With r²SCAN, we obtain for Cs2 H1 O3 (Fmmm) a magnetic moment of 0.00 μ_B/atom.
Calculations on Au5 Pd3 (Cmmm) with r²SCAN yield an elastic tensor component C44 of 30.5 GPa, an elastic tensor component C55 of 60.5 GPa and an elastic tensor component C66 of 59.4 GPa.
Calculations on Mg1 P4 Si2 Zn1 (I-4) with r²SCAN yield a Pugh's ratio B/G of 1.84, a longitudinal wave speed cL of 7.26 km/s, a transverse speed of sound of 4.08 km/s, an average sound velocity of 4.54 km/s, a Debye characteristic temperature of 498 K and a theoretical minimum κL of 1.2 W/m-K.
Calculations on Br2 Ce1 Cl2 (P2/c) with r2SCAN+rVV10 yield an average QTAIM charge of Ce of 2.12 e, an average QTAIM charge of Br of -0.45 e and an average QTAIM charge of Cl of -0.61 e.
With r²SCAN, we obtain for Y3Rh4In (P4/mmm) a Rh–In nearest-neighbor distance of 2.89 Å and an Y–Rh nearest-neighbor distance of 2.89 Å.
Calculations on Cs1 Cu1 O1 (Cmcm) with r2SCAN+rVV10 yield an elastic tensor component C44 of 5.5 GPa, an elastic tensor component C55 of 4.8 GPa and an elastic tensor component C66 of 6.0 GPa.
Calculations on Ag1 F5 Se1 (Cc) with r2SCAN shifted to the HSE06 gap yield a photon energy at which the direct absorption coefficient reaches 1 μm⁻¹ of 5.65 eV, a calculated absorption threshold measured from the band-gap energy of 0.14 eV, a photon energy at which the direct absorption coefficient reaches 10 μm⁻¹ of 6.23 eV, a direct optical absorption coefficient α at λ = 589 nm of 0.00 per μm and a η_max of an ideal 0.5 μm thick solar cell (direct transitions only) of 0.0 %.
With r2SCAN+rVV10, we obtain for Cl1 Po1 (C2/m) an electron DOS effective mass of 0.63 m₀, an effective density of states in the conduction band at room temperature of 1.3e+19 cm⁻³, an energy distance from the lowest conduction band to the next of 0.72 eV, a mh of 1.2 m₀, a DOS effective mass m*_DOS (holes) of 4.4 m₀ and a Nv at room temperature of 2.3e+20 cm⁻³.
With r²SCAN, we obtain for AgRu2(P2O7)2 (P-1) an Ag 4d electron count per atom (filled states) of 9.9, an Ag 4d-band center vs. EF (occupied states) of -2.18 eV, a Ru 4d electron count per atom (filled states) of 6.0, a Ru 4d-band center vs. EF (occupied states) of -3.22 eV, a P 3p electron count per atom (filled states) of 1.0 and a P 3p-band center vs. EF (occupied states) of -7.39 eV.
With r²SCAN, we obtain for AgIrF5 (C2/c) a m* of holes at 9° from the normal to (001) of 3.1 m₀, an effective mass of holes at 9° to the a-axis of 3.5 m₀ and a b-axis hole effective mass of 8.5 m₀.
With r²SCAN, we obtain for Bi2 P1 Pd6 (Fm-3m) an unscreened free-carrier plasma energy ħω_p of 4.33 eV, a lowest plasmon excitation energy of 12.60 eV, a Q_LSP (−ε′/ε″) at 633 nm of 0.13, a solar-weighted absorptance of an optically thick sample of 37 %, a visible light transmittance of a 10 nm film of 20 % and an absorptive part ε2 of the interband dielectric function averaged from 800 to 2500 nm of 48.
With r2SCAN+U+rVV10, we obtain for MnInCl6 (C2) an in-plane electron mass of 2.9 m₀, an electron DOS effective mass of 2.3 m₀, an effective density of states in the conduction band at room temperature of 8.6e+19 cm⁻³, an energy separation to the next conduction band of the same spin of 3.17 eV, an energy distance to the bottom of the conduction band of opposite spin of 2.48 eV and a mh of 2.4 m₀.
Calculations on Hf1 In5 Zr6 (P2/m) with r²SCAN yield a bulk modulus K of 100 GPa.
Calculations on Be2 Ca1 Rb2 Se4 (C2/m) with r2SCAN+rVV10 yield a volume of 25.3 A^3/atom.
Calculations on NbV2Fe3 (P4/mmm) with r²SCAN yield a modulus of rigidity (G) of 77.2 GPa, a Young's modulus of 194 GPa, a Poisson's coefficient ν of 0.25, a crystallographic density Dx of 7.54 g/cm3, a bulk modulus (K) of 131 GPa and a universal anisotropy index (5G_V/GR + KV/KR − 6) of 0.02.
Calculations on Sr3OS2 (C2/c) with r²SCAN yield a Pugh's ratio B/G of 1.56, a longitudinal wave speed cL of 5.04 km/s, a transverse speed of sound of 2.96 km/s, an average sound velocity of 3.28 km/s, a Debye characteristic temperature of 337 K and a theoretical minimum κL of 0.73 W/m-K.